Simulation summary

| Crystal | Symmetry | Method | Colour CIELAB (L*) | Colour CIELAB (a*) | Colour CIELAB (b*) | Colour CIELAB (C*) |
|---|---|---|---|---|---|---|
| CaIn3Bi2 | C2/c | r2SCAN+rVV10 | 89 | 0.00 | 2 | 2 |